First-principles data

Within r2SCAN, a neutral Zn-site vacancy (6-fold site) in MgZn₃Sn₂O₈ in No. 44 (28-atom host supercell) (remark: doubtful) is found to have a net spin moment of the cell of 2 μB.
The (001) facet of manganese disilicide in No. 139 (d_slab = 3.7 Å) was studied in HISS (remark: doubtful: it includes the strain energy of another functional's geometry), where its surface energy equals 1.1 J/m².
Within HSE06, substitutional In on the Ag site in silver sesquioxide in No. 43 (1/12 substitution) (remark: doubtful: it includes the strain energy of another functional's geometry) is found to have a substitution energy of -4.2 eV.
Within SOGGA, the (100) facet of Cu₂HfS₃ in No. 11 (d_slab = 6.0 Å) is found to have an ionization potential of 4.8 eV.
Within TPSSh, substitutional Ga on the In site (site 4 of 4) in In₄AlAsSb₄ in No. 1 (1/12 substitution) is found to have a calculated widest gap near the Fermi level of 0.475 eV and a calculated gap between filled and empty levels of 0.475 eV.
Within PBEsol, a neutral Co-site vacancy in TaCoAl₂ in No. 123 (32-atom host supercell) is found to have a density of states within about 0.4 eV of the Fermi level of 0.428 states/eV per atom.
Within PBEsol, Au₃Sn₂Ge₂ in No. 12 (remark: doubtful: it relaxed to a cell whose proportions differ from the given one's by over 8%; without LO-TO splitting) is found to have a highest zone-center phonon frequency of 210 cm⁻¹.
Within DD-RSH-CAM, a neutral O-site vacancy (site 7 of 8) in ZrTiGe₂O₈ in No. 8 (36-atom host supercell) is found to have a calculated widest gap near the Fermi level of 4.374 eV and a calculated gap between filled and empty levels of 4.374 eV.
Within PBEsol, Nb₃Ir₄Zn in No. 123 is found to have a calculated band gap of 0.0 eV.
A sheet of In2Ga2Se5Te in Cm (2 layers) was studied in HISS (remark: doubtful), where its electron affinity equals 6.0 eV.
Within HSE06, NiAs-type MgTe in P63/mmc is found to have a lattice constant a of 4.199 Å and a lattice constant c of 6.835 Å.
Within PBEsol, a neutral As vacancy (site 3 of 4) in InAl5P2As4 in Pm (24-atom cell, from the pure elements) is found to have a formation energy of 3.1 eV.
zinc indium selenide in No. 111 was studied in HSE06, where its calculated band gap equals 1.8 eV. Experimentally, ZnIn2Se4 (defect chalcopyrite, I-4) has a band gap of 1.82 eV (298 K).
Neutral interstitial Rb in Rb₂PdAgF₆ in No. 139 (30-atom supercell, referenced to the pure elements) was studied in LDA (remark: doubtful: it includes the strain energy of another functional's geometry), where its formation energy equals -0.6 eV.
A neutral Ga-site vacancy (site 7 of 8) in Ga₈Te₄SeS₃ in No. 6 (32-atom host supercell) was studied in r²SCAN+D3(BJ), where its mean outward shift of the defect site's first shell of neighbours equals -0.250 Å and its largest shift of a host atom equals 1.056 Å.
Within r2SCAN, the (110) surface of HfZr4Zn5 in P4/mmm (4.6 Å film) is found to have a work function of 3.9 eV.